Computed values

Si3 Y5 (space group P6_3/mcm), Pt incorporated on the Si sublattice, 1-in-12 replacement | PBEsol | substitution energy: -0.08 eV
HgIn2Se2Te2 (space group C2), Ga substituting for In (site 1 of 2), 1 in 10 | PBEsol+D3 (remark: doubtful: it includes the strain energy of another functional's geometry) | substitution energy: -0.15 eV
Al1 B2 N3 (space group Pm), C incorporated on the N sublattice (site 4 of 6), 1-in-36 replacement | HSE06 (remark: doubtful: it includes the strain energy of another functional's geometry) | substitution energy: 3.73 eV
C1 Hf1 Ru3 (space group Pm-3m), Zr incorporated on the Hf sublattice, 1-in-8 replacement | r²SCAN | substitution energy: 0.12 eV
Ru5 Sn7 (space group I4mm), Si incorporated on the Sn sublattice (site 3 of 3), 1-in-21 replacement | HSE06 (remark: doubtful: it includes the strain energy of another functional's geometry) | substitution energy: -0.10 eV
As2 Se3 (space group C2/m), Nb incorporated on the As sublattice (3-fold site), 1-in-12 replacement | PBEsol (remark: doubtful: it includes the strain energy of another functional's geometry) | substitution energy: -0.22 eV
PtPd2Al (space group I4/mcm), Ag substituting for Pt, 1 in 8 | PBEsol | substitution energy: 0.57 eV
Hf3 S4 Se4 Sn1 (space group P3m1), Br incorporated on the S sublattice (site 2 of 4), 1-in-12 replacement | r2SCAN+D3(BJ) | substitution energy: 0.47 eV